* BeMn in Pm$\bar{3}$m, double counting: fixed, kelvin: 600: PBEsol+DMFT at 600 K with a fixed double counting, paramagnetic band gap of the paramagnetic state from DMFT 0.0 eV, largest long-lived local moment along one axis in paramagnetic DMFT 2.3 Bohr magnetons, largest unscreened (instantaneous) local moment along one axis within DMFT 2.75 Bohr magnetons
* MnNiZn in I4mm, double counting: fixed, kelvin: 600: PBEsol+DMFT at 600 K with a fixed double counting, paramagnetic band gap of the paramagnetic state from DMFT 0.0 eV, largest long-lived local moment along one axis in paramagnetic DMFT 3.4 Bohr magnetons, largest unscreened (instantaneous) local moment along one axis within DMFT 3.56 Bohr magnetons
* GaMn$_2$NaO$_4$ in I$\bar{4}$2m, double counting: following, kelvin: 600: PBEsol+DMFT at 600 K, paramagnetic band gap of the paramagnetic state from DMFT 2.8 eV, largest long-lived local moment along one axis in paramagnetic DMFT 4.8 Bohr magnetons, largest unscreened (instantaneous) local moment along one axis within DMFT 4.83 Bohr magnetons